Relaxed structures from a DFT study of Sc at the coincidence interface of Cu(111) with Al-terminated α-Al2O3(0001)

They can include metastable forms and reference structures, such as a clean host or a free molecule. Learned potentials proposed many of the starting structures, and made any amorphous part.

A periodic cell (Al32Cu94O48Sc), relaxed in r2SCAN with the first 29 atoms held:
175
Lattice="8.8491 2.1896 0 -6.3208 6.5688 0 0 0 25.072" pbc="T T T"
O 0.329 1.472 20.946
O -5.209 5.547 20.946
O 1.09 8.306 20.946
O -2.054 2.278 20.986
O 4.766 2.576 20.965
O 2.378 3.343 20.965
O -0.176 3.919 20.971
O -2.837 4.761 20.971
O 4.236 5.027 20.965
O 1.584 5.838 20.986
O -0.777 6.645 20.971
O -3.319 7.209 20.986
Al 1.89 1.812 21.514
Al 6.335 2.918 21.514
Al -1.263 5.108 21.515
Al 3.155 6.215 21.514
Cu -2.489 2.88 23.58
Cu 0.013 2.957 23.582
Cu -3.765 5.079 23.582
Cu 1.279 5.161 23.58
Cu -2.58 7.284 23.58
Cu -0.038 7.289 23.582
Cu 2.517 2.939 23.73
Cu 5.046 2.898 23.73
Cu 3.817 5.109 23.73
Cu 1.235 0.764 23.788
Cu 7.571 2.875 23.788
Cu 2.574 7.307 23.788
Cu -1.263 5.108 23.91
Cu -1.224 2.196 0.64
Cu -3.75 6.525 0.637
Cu 1.262 6.547 0.642
Cu 6.34 2.146 0.68
Cu 1.275 2.188 0.685
Cu 3.802 2.164 0.652
Cu -2.532 4.321 0.682
Cu 0.072 4.352 0.671
Cu 2.558 4.375 0.658
Cu 5.096 4.351 0.654
Cu -6.295 6.551 0.722
Cu -1.254 6.595 0.683
Cu 3.843 6.556 0.679
Cu 0.047 1.427 2.73
Cu 2.571 1.416 2.703
Cu 5.097 1.435 2.728
Cu -1.213 3.615 2.712
Cu 1.321 3.614 2.727
Cu 3.842 3.612 2.709
Cu 6.377 3.611 2.706
Cu -5.002 5.797 2.726
Cu -2.48 5.796 2.712
Cu 0.041 5.8 2.708
Cu 2.573 5.809 2.705
Cu 5.099 5.789 2.734
Cu 1.308 7.986 2.726
Cu 1.338 0.672 4.773
Cu -2.457 2.861 4.778
Cu 0.063 2.861 4.773
Cu 2.594 2.87 4.769
Cu 5.123 2.87 4.776
Cu 7.655 2.865 4.78
Cu -3.721 5.055 4.78
Cu -1.197 5.052 4.773
Cu 1.331 5.058 4.767
Cu 3.858 5.052 4.778
Cu -2.463 7.246 4.767
Cu 0.066 7.242 4.762
Cu 2.597 7.244 4.777
Cu 1.351 2.112 6.82
Cu 3.85 2.133 6.82
Cu 6.408 2.12 6.816
Cu -2.439 4.311 6.833
Cu 0.084 4.285 6.812
Cu 2.616 4.324 6.84
Cu 5.15 4.298 6.842
Cu -6.215 6.503 6.826
Cu -3.691 6.503 6.847
Cu -1.172 6.499 6.811
Cu 1.352 6.498 6.825
Cu 3.881 6.499 6.83
Cu -1.183 2.107 6.86
Cu 5.096 1.412 8.801
Cu 0.116 5.68 8.828
Cu 1.412 7.974 8.834
Cu 0.12 1.361 8.903
Cu 2.619 1.363 8.947
Cu -1.185 3.551 8.898
Cu 1.396 3.559 8.857
Cu 3.894 3.571 8.898
Cu 5.171 5.728 8.857
Cu -4.929 5.752 8.883
Cu -2.374 5.773 8.903
Cu 2.63 5.777 8.931
Cu 6.434 3.529 8.965
Cu 0.06 7.218 10.606
Cu 0.186 2.849 10.831
Cu -3.62 4.933 10.821
Cu 3.939 5.035 10.931
Cu 1.382 0.613 11.04
Cu -2.432 2.796 11.036
Cu 2.647 2.819 10.955
Cu 5.165 2.76 11.026
Cu -1.097 4.979 11.032
Cu 2.669 7.246 11
Cu 7.746 2.799 11.127
Cu 1.414 5 11.066
Cu -2.378 7.171 11.131
Cu -0.853 2.468 12.831
Cu 3.813 3.668 12.844
Cu -3.803 5.98 12.835
Sc 0.629 6.922 12.933
Al 0.069 0.111 13.587
Al 4.276 1.133 13.623
Al 1.287 4.255 13.585
Al 5.66 5.492 13.604
O 0.729 2.824 14.343
O -4.242 4.491 14.305
O 0.227 5.527 14.309
O 2.031 7.314 14.297
O -0.409 7.982 14.288
O -1.085 1.15 14.382
O 3.315 2.324 14.386
O -1.644 3.619 14.355
O 5.182 3.987 14.354
O 2.78 4.732 14.352
O -2.377 6.176 14.385
O -4.751 6.922 14.392
Al 1.872 1.845 15.343
Al 6.285 2.928 15.298
Al -1.276 5.1 15.298
Al 3.162 6.223 15.276
Al -0.656 2.552 15.631
Al 3.77 3.672 15.638
Al -3.792 5.848 15.638
Al 0.621 6.935 15.719
O 7.287 1.904 16.537
O 4.93 2.579 16.539
O -0.288 4.096 16.538
O 4.134 5.201 16.543
O 1.781 5.867 16.534
O -0.883 6.473 16.544
O 3.537 7.573 16.529
O 2.866 0.812 16.569
O 0.502 1.497 16.565
O 2.277 3.199 16.566
O 6.696 4.28 16.555
O -2.647 4.773 16.554
Al -0.005 0.007 17.466
Al 4.41 1.103 17.477
Al 1.253 4.381 17.476
Al 5.68 5.478 17.469
Al 1.89 1.83 17.93
Al 6.309 2.929 17.917
Al -1.276 5.106 17.919
Al 3.163 6.206 17.91
O 2.11 7.395 18.748
O -0.983 1.038 18.759
O 3.447 2.135 18.774
O 0.844 3.023 18.766
O -1.781 3.608 18.768
O 5.268 4.117 18.766
O -4.136 4.327 18.759
O 2.642 4.711 18.765
O 0.284 5.418 18.761
O -2.308 6.305 18.769
O -4.938 6.893 18.761
O -0.515 7.989 18.754
Al -0.638 2.554 19.812
Al 3.79 3.652 19.821
Al -3.791 5.842 19.811
Al 0.633 6.931 19.809
Al 0 -0.001 20.032
Al 4.431 1.101 20.048
Al 1.265 4.371 20.048
Al 5.68 5.477 20.046

A periodic cell (Al32Cu94O48Sc), relaxed in r2SCAN with the first 29 atoms held:
175
Lattice="8.8491 2.1896 0 -6.3208 6.5688 0 0 0 25.072" pbc="T T T"
O 0.329 1.472 20.946
O -5.209 5.547 20.946
O 1.09 8.306 20.946
O -2.054 2.278 20.986
O 4.766 2.576 20.965
O 2.378 3.343 20.965
O -0.176 3.919 20.971
O -2.837 4.761 20.971
O 4.236 5.027 20.965
O 1.584 5.838 20.986
O -0.777 6.645 20.971
O -3.319 7.209 20.986
Al 1.89 1.812 21.514
Al 6.335 2.918 21.514
Al -1.263 5.108 21.515
Al 3.155 6.215 21.514
Cu -2.489 2.88 23.58
Cu 0.013 2.957 23.582
Cu -3.765 5.079 23.582
Cu 1.279 5.161 23.58
Cu -2.58 7.284 23.58
Cu -0.038 7.289 23.582
Cu 2.517 2.939 23.73
Cu 5.046 2.898 23.73
Cu 3.817 5.109 23.73
Cu 1.235 0.764 23.788
Cu 7.571 2.875 23.788
Cu 2.574 7.307 23.788
Cu -1.263 5.108 23.91
Cu -1.248 2.211 0.637
Cu -3.776 6.539 0.637
Cu 1.236 6.564 0.637
Cu 1.248 2.203 0.68
Cu 3.777 2.179 0.65
Cu 6.317 2.161 0.679
Cu -2.557 4.335 0.674
Cu 0.05 4.369 0.675
Cu 2.533 4.392 0.651
Cu 5.072 4.364 0.651
Cu -1.282 6.61 0.675
Cu 3.818 6.572 0.68
Cu 2.53 8.754 0.724
Cu 2.522 1.441 2.698
Cu 0 1.457 2.732
Cu 5.047 1.46 2.721
Cu -1.257 3.644 2.703
Cu 1.278 3.643 2.721
Cu 3.793 3.64 2.701
Cu 6.332 3.638 2.699
Cu -5.05 5.826 2.731
Cu -2.528 5.821 2.702
Cu -0.007 5.834 2.703
Cu 2.525 5.84 2.699
Cu 5.053 5.816 2.721
Cu 1.259 8.015 2.731
Cu 1.264 0.712 4.783
Cu -2.519 2.904 4.758
Cu 0.001 2.911 4.77
Cu 2.527 2.905 4.757
Cu 5.056 2.908 4.758
Cu 7.587 2.909 4.784
Cu -3.792 5.091 4.769
Cu -1.266 5.095 4.758
Cu 1.259 5.107 4.758
Cu 3.789 5.096 4.757
Cu -2.538 7.277 4.756
Cu -0.007 7.286 4.769
Cu 2.522 7.288 4.784
Cu -1.258 2.18 6.845
Cu 1.261 2.168 6.82
Cu 3.775 2.162 6.794
Cu 6.32 2.177 6.821
Cu -2.523 4.366 6.812
Cu -0.012 4.369 6.812
Cu 2.522 4.378 6.795
Cu 5.068 4.356 6.795
Cu -3.796 6.538 6.844
Cu -1.271 6.541 6.811
Cu 1.247 6.559 6.842
Cu 3.784 6.553 6.819
Cu 2.525 8.741 6.855
Cu 5.024 1.423 8.808
Cu 3.787 3.626 8.787
Cu 1.262 3.66 8.81
Cu 5.077 5.804 8.808
Cu 0.012 1.433 8.912
Cu 2.51 1.406 8.895
Cu -1.295 3.648 8.903
Cu 6.35 3.635 8.9
Cu -5.074 5.804 8.915
Cu -2.504 5.83 8.908
Cu -0.011 5.784 8.903
Cu 2.499 5.847 8.892
Cu 1.253 8.027 8.915
Cu 5.05 2.844 10.797
Cu 2.485 2.918 10.798
Cu 0.054 2.975 10.808
Cu -3.758 4.991 10.82
Cu 3.824 5.106 10.785
Cu -0.107 7.279 10.813
Cu 1.228 0.705 11.066
Cu -2.562 2.851 11.115
Cu 7.594 2.869 11.074
Cu -1.272 5.079 11.069
Cu 1.308 5.086 11.117
Cu -2.558 7.316 11.111
Cu 2.539 7.3 11.062
Cu -0.811 2.382 12.818
Cu -3.847 6.063 12.821
Cu 0.867 6.86 12.818
Sc 3.794 3.648 12.943
Al -3.076 3.415 13.606
Al 1.11 4.381 13.61
Al -6.319 6.566 13.615
Al -1.821 7.524 13.605
O 3.422 2.231 14.302
O 0.786 2.846 14.325
O 5.205 4.034 14.305
O -4.245 4.462 14.325
O 2.754 4.676 14.306
O -0.331 8.012 14.324
O -1.056 1.16 14.379
O -1.565 3.623 14.39
O 0.175 5.587 14.391
O -2.397 6.112 14.39
O -4.783 6.9 14.378
O 2.051 7.259 14.378
Al 1.901 1.82 15.293
Al 6.322 2.921 15.293
Al 3.159 6.201 15.294
Al -1.263 5.107 15.354
Al -0.621 2.55 15.636
Al -3.798 5.83 15.636
Al 0.63 6.942 15.636
Al 3.794 3.648 15.719
O 2.885 0.81 16.542
O 4.947 2.573 16.534
O 2.286 3.186 16.534
O 6.706 4.28 16.542
O 4.147 5.184 16.535
O 1.79 5.854 16.542
O 0.529 1.486 16.554
O 7.298 1.901 16.554
O -0.279 4.08 16.571
O -2.644 4.769 16.571
O -0.866 6.473 16.571
O 3.554 7.556 16.554
Al -3.153 3.284 17.478
Al 1.262 4.383 17.477
Al -6.32 6.567 17.461
Al -1.897 7.657 17.477
Al 1.893 1.817 17.916
Al 6.33 2.918 17.916
Al -1.263 5.108 17.936
Al 3.158 6.21 17.916
O -0.97 1.042 18.758
O 3.451 2.133 18.76
O 0.858 3.017 18.762
O -1.776 3.607 18.775
O 5.277 4.109 18.76
O -4.134 4.317 18.762
O 2.653 4.703 18.76
O 0.294 5.415 18.775
O -2.307 6.303 18.775
O -4.931 6.888 18.758
O 2.112 7.394 18.758
O -0.513 7.99 18.762
Al -0.633 2.553 19.812
Al 3.793 3.648 19.818
Al -3.791 5.839 19.812
Al 0.634 6.931 19.812
Al 4.432 1.1 20.048
Al 1.267 4.37 20.048
Al 5.681 5.475 20.048
Al -6.32 6.568 20.031

A periodic cell (Al32Cu94O48Sc), relaxed in r2SCAN with the first 29 atoms held:
175
Lattice="8.8491 2.1896 0 -6.3208 6.5688 0 0 0 25.072" pbc="T T T"
O 0.329 1.472 20.946
O -5.209 5.547 20.946
O 1.09 8.306 20.946
O -2.054 2.278 20.986
O 4.766 2.576 20.965
O 2.378 3.343 20.965
O -0.176 3.919 20.971
O -2.837 4.761 20.971
O 4.236 5.027 20.965
O 1.584 5.838 20.986
O -0.777 6.645 20.971
O -3.319 7.209 20.986
Al 1.89 1.812 21.514
Al 6.335 2.918 21.514
Al -1.263 5.108 21.515
Al 3.155 6.215 21.514
Cu -2.489 2.88 23.58
Cu 0.013 2.957 23.582
Cu -3.765 5.079 23.582
Cu 1.279 5.161 23.58
Cu -2.58 7.284 23.58
Cu -0.038 7.289 23.582
Cu 2.517 2.939 23.73
Cu 5.046 2.898 23.73
Cu 3.817 5.109 23.73
Cu 1.235 0.764 23.788
Cu 7.571 2.875 23.788
Cu 2.574 7.307 23.788
Cu -1.263 5.108 23.91
Cu 1.188 6.539 0.641
Cu 6.27 2.138 0.684
Cu -1.299 2.186 0.656
Cu 1.199 2.18 0.69
Cu 3.731 2.154 0.655
Cu -2.601 4.313 0.68
Cu -0.004 4.339 0.697
Cu 5.019 4.339 0.668
Cu 2.481 4.37 0.658
Cu -3.824 6.512 0.65
Cu 3.768 6.544 0.701
Cu -1.331 6.584 0.69
Cu 2.486 8.731 0.735
Cu 2.431 1.394 2.716
Cu 4.954 1.415 2.734
Cu -1.353 3.593 2.739
Cu 1.18 3.592 2.748
Cu 3.693 3.593 2.716
Cu 6.237 3.592 2.72
Cu -2.618 5.771 2.728
Cu -0.102 5.783 2.724
Cu 2.427 5.792 2.719
Cu 1.166 7.971 2.739
Cu -0.092 1.41 2.757
Cu -5.14 5.778 2.757
Cu 4.962 5.77 2.751
Cu 1.131 0.649 4.817
Cu -2.661 2.833 4.809
Cu -0.137 2.84 4.821
Cu 2.386 2.836 4.792
Cu 4.913 2.844 4.774
Cu 7.448 2.846 4.809
Cu -3.921 5.022 4.813
Cu -1.401 5.016 4.811
Cu 1.114 5.029 4.79
Cu 3.642 5.026 4.787
Cu -2.67 7.209 4.782
Cu -0.147 7.216 4.776
Cu 2.384 7.224 4.799
Cu 3.596 2.076 6.825
Cu 6.129 2.088 6.821
Cu 2.324 4.281 6.849
Cu 4.867 4.262 6.839
Cu -1.448 6.447 6.845
Cu 1.061 6.461 6.839
Cu 3.603 6.464 6.843
Cu -1.438 2.095 6.909
Cu 1.088 2.09 6.89
Cu -2.705 4.258 6.897
Cu -0.193 4.262 6.906
Cu -3.968 6.462 6.886
Cu 2.348 8.665 6.871
Cu 4.806 1.318 8.835
Cu 3.519 3.509 8.855
Cu 6.111 3.513 8.91
Cu -5.289 5.708 8.919
Cu -2.744 5.703 8.936
Cu 2.262 5.722 8.9
Cu 4.818 5.659 8.887
Cu 1.026 7.891 8.857
Cu 2.292 1.334 8.976
Cu -0.175 1.359 8.968
Cu 1.011 3.53 8.984
Cu -0.248 5.675 8.96
Cu -1.491 3.498 9.082
Cu 4.713 2.744 10.821
Cu 7.457 2.723 10.866
Cu -4.069 4.838 10.867
Cu 3.432 4.948 10.889
Cu -0.366 7.181 10.872
Cu 2.136 2.784 11.041
Cu 2.265 7.135 10.96
Cu -2.805 7.195 11.026
Cu 1.026 0.502 11.141
Cu 5.984 4.892 11.117
Cu -1.628 4.964 11.126
Cu 0.898 4.929 11.157
Sc -0.523 2.633 12.626
Cu 6.125 2.958 12.701
Cu 3.662 3.583 12.788
Cu -3.743 5.972 12.841
Cu 0.788 6.839 12.816
Al -3.196 3.327 13.589
Al 1.353 4.479 13.639
Al -6.239 6.496 13.569
Al -1.897 7.654 13.596
O -1.024 1.185 14.205
O 0.796 2.9 14.241
O -1.563 3.619 14.229
O -4.207 4.501 14.336
O -0.336 8.04 14.314
O 3.398 2.278 14.355
O 5.266 3.997 14.387
O 2.888 4.723 14.368
O 0.238 5.574 14.399
O -2.354 6.172 14.367
O -4.76 6.917 14.383
O 2.062 7.251 14.367
Al 1.921 1.847 15.285
Al 6.362 2.927 15.349
Al -1.246 5.115 15.287
Al 3.203 6.218 15.319
Al -0.606 2.578 15.611
Al 3.825 3.655 15.633
Al -3.769 5.86 15.634
Al 0.659 6.928 15.64
O 0.529 1.498 16.504
O 7.334 1.907 16.529
O 2.299 3.2 16.527
O -0.26 4.092 16.518
O 6.757 4.297 16.525
O -2.613 4.763 16.526
O 2.895 0.822 16.554
O 4.976 2.59 16.562
O 4.173 5.186 16.554
O 1.815 5.871 16.559
O -0.853 6.482 16.55
O 3.583 7.573 16.555
Al 0.026 0.01 17.459
Al 4.44 1.1 17.472
Al -3.138 3.291 17.468
Al 1.281 4.387 17.467
Al 1.917 1.835 17.907
Al 6.33 2.919 17.935
Al -1.253 5.118 17.91
Al 3.176 6.206 17.921
O -0.961 1.046 18.748
O 0.86 3.02 18.747
O 3.465 2.138 18.765
O -1.763 3.615 18.758
O 5.293 4.119 18.765
O -4.117 4.327 18.759
O 2.659 4.705 18.767
O 0.3 5.415 18.761
O -2.299 6.305 18.763
O -4.924 6.905 18.751
O 2.124 7.401 18.755
O -0.499 7.986 18.762
Al -0.629 2.557 19.809
Al 3.797 3.651 19.822
Al -3.786 5.844 19.81
Al 0.641 6.929 19.812
Al 0.003 0 20.03
Al 4.434 1.1 20.048
Al -3.165 3.29 20.047
Al 1.269 4.37 20.045

A periodic cell (Al32Cu94O48Sc), relaxed in r2SCAN with the first 29 atoms held:
175
Lattice="8.8491 2.1896 0 -6.3208 6.5688 0 0 0 25.072" pbc="T T T"
O 0.329 1.472 20.946
O -5.209 5.547 20.946
O 1.09 8.306 20.946
O -2.054 2.278 20.986
O 4.766 2.576 20.965
O 2.378 3.343 20.965
O -0.176 3.919 20.971
O -2.837 4.761 20.971
O 4.236 5.027 20.965
O 1.584 5.838 20.986
O -0.777 6.645 20.971
O -3.319 7.209 20.986
Al 1.89 1.812 21.514
Al 6.335 2.918 21.514
Al -1.263 5.108 21.515
Al 3.155 6.215 21.514
Cu -2.489 2.88 23.58
Cu 0.013 2.957 23.582
Cu -3.765 5.079 23.582
Cu 1.279 5.161 23.58
Cu -2.58 7.284 23.58
Cu -0.038 7.289 23.582
Cu 2.517 2.939 23.73
Cu 5.046 2.898 23.73
Cu 3.817 5.109 23.73
Cu 1.235 0.764 23.788
Cu 7.571 2.875 23.788
Cu 2.574 7.307 23.788
Cu -1.263 5.108 23.91
Cu -1.249 2.213 0.65
Cu -3.775 6.543 0.65
Cu 1.238 6.566 0.65
Cu 1.249 2.205 0.692
Cu 3.779 2.182 0.663
Cu 6.316 2.164 0.692
Cu -2.556 4.34 0.688
Cu 0.048 4.37 0.688
Cu 2.534 4.393 0.663
Cu 5.072 4.366 0.663
Cu -6.319 6.567 0.732
Cu -1.279 6.611 0.688
Cu 3.818 6.573 0.692
Cu 2.523 1.446 2.72
Cu 0.001 1.46 2.748
Cu 5.049 1.464 2.746
Cu -1.259 3.648 2.727
Cu 1.278 3.646 2.746
Cu 3.793 3.644 2.725
Cu 6.331 3.641 2.721
Cu -5.05 5.83 2.748
Cu -2.525 5.827 2.726
Cu -0.006 5.834 2.727
Cu 2.526 5.842 2.72
Cu 5.052 5.821 2.746
Cu 1.26 8.019 2.748
Cu 1.264 0.72 4.808
Cu -2.524 2.909 4.793
Cu -0.002 2.914 4.796
Cu 2.529 2.911 4.796
Cu 5.055 2.915 4.796
Cu 7.585 2.914 4.808
Cu -3.792 5.101 4.796
Cu -1.265 5.101 4.799
Cu 1.263 5.109 4.793
Cu 3.788 5.1 4.795
Cu -2.535 7.288 4.793
Cu -0.003 7.29 4.795
Cu 2.524 7.293 4.808
Cu -1.27 2.182 6.88
Cu 1.258 2.179 6.854
Cu 3.778 2.179 6.856
Cu 6.321 2.18 6.854
Cu -2.533 4.376 6.852
Cu -0.008 4.367 6.852
Cu 2.529 4.381 6.856
Cu 5.06 4.362 6.856
Cu -3.796 6.561 6.879
Cu -1.263 6.558 6.853
Cu 1.26 6.56 6.878
Cu 3.788 6.564 6.853
Cu 2.525 8.751 6.881
Cu -0.004 1.45 8.939
Cu 5.028 1.448 8.878
Cu 3.788 3.637 8.905
Cu -1.304 3.664 8.93
Cu 1.273 3.661 8.879
Cu -5.059 5.827 8.94
Cu -2.493 5.846 8.931
Cu -0.009 5.784 8.929
Cu 5.065 5.807 8.878
Cu 1.259 8.017 8.94
Cu 2.501 1.453 8.958
Cu 6.325 3.617 8.959
Cu 2.539 5.846 8.956
Cu 0.045 3.028 10.851
Cu -3.713 4.991 10.855
Cu -0.134 7.266 10.852
Cu 5.024 2.842 10.972
Cu 2.486 2.962 10.974
Cu 3.857 5.101 10.968
Cu 1.21 0.734 11.064
Cu -2.517 2.858 11.063
Cu 7.592 2.853 11.065
Cu 1.295 5.133 11.061
Cu -2.581 7.296 11.06
Cu 2.567 7.319 11.06
Sc -1.264 5.101 12.444
Cu -0.842 2.302 12.816
Cu 3.792 3.644 12.847
Cu -3.9 6.133 12.817
Cu 0.948 6.871 12.816
Al 4.499 1.222 13.543
Al 1.343 4.245 13.545
Al 5.538 5.468 13.545
Al 2.53 8.755 13.623
O -1.675 3.712 14.12
O 0.148 5.444 14.118
O -2.263 6.157 14.118
O -1.05 1.165 14.404
O 3.375 2.264 14.363
O 0.758 2.835 14.363
O 5.199 3.973 14.363
O -4.24 4.49 14.363
O 2.807 4.699 14.363
O -4.781 6.891 14.403
O 2.042 7.26 14.402
O -0.308 7.992 14.363
Al 1.914 1.824 15.31
Al 6.311 2.929 15.31
Al -1.263 5.106 15.291
Al 3.155 6.185 15.31
Al -0.589 2.516 15.644
Al 3.793 3.646 15.639
Al -3.844 5.817 15.645
Al 0.642 6.986 15.644
O 2.904 0.779 16.52
O -0.286 4.086 16.494
O 6.721 4.311 16.52
O -2.636 4.77 16.495
O 1.754 5.851 16.52
O -0.868 6.463 16.495
O 0.543 1.472 16.573
O 7.302 1.919 16.574
O 4.951 2.586 16.559
O 2.296 3.175 16.558
O 4.133 5.179 16.559
O 3.535 7.549 16.573
Al -3.162 3.285 17.461
Al 1.263 4.374 17.46
Al -1.892 7.661 17.461
Al 2.529 8.756 17.487
Al 1.899 1.825 17.923
Al 6.319 2.918 17.923
Al -1.263 5.107 17.911
Al 3.162 6.2 17.923
O -1.775 3.611 18.749
O 0.289 5.413 18.749
O -2.304 6.298 18.749
O -0.976 1.042 18.763
O 3.454 2.126 18.763
O 0.846 3.021 18.752
O 5.281 4.115 18.763
O -4.124 4.324 18.752
O 2.645 4.702 18.763
O -4.928 6.891 18.763
O 2.114 7.389 18.763
O -0.511 7.977 18.753
Al -0.635 2.555 19.813
Al 3.793 3.648 19.821
Al -3.788 5.841 19.813
Al 0.634 6.928 19.814
Al 4.433 1.1 20.046
Al 1.266 4.369 20.045
Al 5.681 5.476 20.046
Al -6.32 6.568 20.04

A periodic cell (Al32Cu95O48Sc), relaxed in r2SCAN with the first 29 atoms held:
176
Lattice="8.8491 2.1896 0 -6.3208 6.5688 0 0 0 25.072" pbc="T T T"
O 0.329 1.472 20.946
O -5.209 5.547 20.946
O 1.09 8.306 20.946
O -2.054 2.278 20.986
O 4.766 2.576 20.965
O 2.378 3.343 20.965
O -0.176 3.919 20.971
O -2.837 4.761 20.971
O 4.236 5.027 20.965
O 1.584 5.838 20.986
O -0.777 6.645 20.971
O -3.319 7.209 20.986
Al 1.89 1.812 21.514
Al 6.335 2.918 21.514
Al -1.263 5.108 21.515
Al 3.155 6.215 21.514
Cu -2.489 2.88 23.58
Cu 0.013 2.957 23.582
Cu -3.765 5.079 23.582
Cu 1.279 5.161 23.58
Cu -2.58 7.284 23.58
Cu -0.038 7.289 23.582
Cu 2.517 2.939 23.73
Cu 5.046 2.898 23.73
Cu 3.817 5.109 23.73
Cu 1.235 0.764 23.788
Cu 7.571 2.875 23.788
Cu 2.574 7.307 23.788
Cu -1.263 5.108 23.91
Cu -1.253 2.212 0.627
Cu 3.778 2.183 0.649
Cu 2.535 4.391 0.65
Cu 5.069 4.364 0.649
Cu -3.774 6.544 0.627
Cu 1.238 6.561 0.627
Cu 1.247 2.204 0.672
Cu 6.316 2.161 0.672
Cu -2.562 4.337 0.664
Cu 0.052 4.366 0.665
Cu -1.279 6.615 0.665
Cu 3.818 6.573 0.672
Cu 2.529 8.755 0.71
Cu -0.009 1.459 2.704
Cu 2.52 1.451 2.688
Cu 5.049 1.465 2.714
Cu -1.264 3.644 2.68
Cu 1.279 3.642 2.713
Cu 3.792 3.642 2.709
Cu 6.325 3.635 2.688
Cu -5.047 5.836 2.705
Cu -2.526 5.83 2.68
Cu -0.003 5.83 2.681
Cu 2.531 5.839 2.688
Cu 5.049 5.82 2.713
Cu 1.263 8.01 2.704
Cu 1.247 0.734 4.746
Cu -2.532 2.896 4.731
Cu -0.011 2.907 4.732
Cu 7.577 2.888 4.744
Cu -3.793 5.108 4.734
Cu -1.266 5.099 4.716
Cu 1.275 5.105 4.733
Cu -2.542 7.296 4.733
Cu 0.004 7.281 4.733
Cu 2.546 7.294 4.747
Cu 2.525 2.913 4.773
Cu 5.052 2.906 4.773
Cu 3.794 5.098 4.773
Cu -2.539 4.362 6.739
Cu 0.004 4.364 6.738
Cu -1.272 6.564 6.739
Cu -1.279 2.12 6.762
Cu 1.239 2.193 6.818
Cu 3.766 2.177 6.832
Cu 6.312 2.151 6.818
Cu 5.064 4.348 6.833
Cu 2.535 4.385 6.833
Cu -3.84 6.592 6.767
Cu 1.311 6.574 6.767
Cu 3.811 6.566 6.818
Cu 2.524 8.744 6.822
Cu -1.282 3.533 8.678
Cu -2.611 5.885 8.687
Cu 0.08 5.859 8.686
Cu 5.01 1.429 8.848
Cu 1.266 3.68 8.85
Cu 5.088 5.798 8.849
Cu -0.006 1.422 8.887
Cu 2.48 1.469 8.934
Cu 3.787 3.633 8.889
Cu 6.316 3.586 8.937
Cu -5.078 5.833 8.891
Cu 2.563 5.848 8.932
Cu 1.274 8.022 8.89
Cu -1.274 5.079 10.37
Cu 0.006 2.989 10.79
Cu -3.725 5.032 10.802
Cu -0.094 7.237 10.795
Cu 3.848 5.101 10.948
Cu 1.203 0.741 11.047
Cu 5.031 2.837 10.957
Cu 2.483 2.947 10.958
Cu 2.578 7.309 11.041
Cu 7.579 2.835 11.051
Cu -2.511 2.893 11.075
Cu 1.251 5.112 11.077
Cu -2.552 7.26 11.069
Sc -1.26 5.107 12.74
Cu -0.809 2.285 12.802
Cu 3.792 3.645 12.83
Cu -3.929 6.11 12.806
Cu 0.945 6.91 12.802
Al 4.466 1.231 13.577
Al 1.365 4.274 13.581
Al 5.551 5.437 13.58
Al -6.319 6.567 13.638
O -1.678 3.695 14.24
O 0.168 5.454 14.244
O -2.278 6.173 14.241
O -1.054 1.166 14.408
O 3.353 2.28 14.377
O 0.752 2.85 14.362
O 5.197 3.949 14.378
O -4.224 4.49 14.362
O 2.832 4.712 14.377
O -4.779 6.897 14.407
O 2.046 7.257 14.405
O -0.317 7.98 14.362
Al 1.899 1.831 15.32
Al 6.314 2.914 15.321
Al 3.168 6.197 15.321
Al -1.263 5.107 15.407
Al -0.606 2.526 15.644
Al -3.827 5.83 15.645
Al 0.644 6.966 15.643
Al 3.794 3.647 15.652
O 2.899 0.789 16.536
O -0.288 4.074 16.547
O 6.717 4.303 16.536
O -2.646 4.779 16.546
O 1.765 5.852 16.536
O -0.856 6.469 16.547
O 0.534 1.478 16.573
O 7.302 1.909 16.573
O 4.949 2.58 16.567
O 2.292 3.181 16.566
O 4.14 5.182 16.567
O 3.544 7.555 16.573
Al 4.425 1.097 17.477
Al 1.269 4.376 17.477
Al 5.687 5.47 17.477
Al -6.32 6.567 17.485
Al 1.897 1.825 17.927
Al 6.32 2.917 17.927
Al 3.163 6.202 17.927
Al -1.263 5.108 17.963
O -0.975 1.041 18.765
O 3.452 2.128 18.77
O 0.849 3.021 18.763
O -1.777 3.606 18.769
O 5.28 4.112 18.77
O -4.126 4.323 18.763
O 2.648 4.704 18.769
O 0.294 5.414 18.769
O -2.307 6.303 18.769
O -4.929 6.891 18.765
O 2.115 7.391 18.765
O -0.511 7.98 18.763
Al -0.634 2.552 19.818
Al 3.793 3.648 19.823
Al -3.792 5.841 19.818
Al 0.636 6.931 19.819
Al -6.32 6.568 20.039
Al 4.433 1.101 20.052
Al 1.267 4.369 20.052
Al 5.68 5.476 20.052
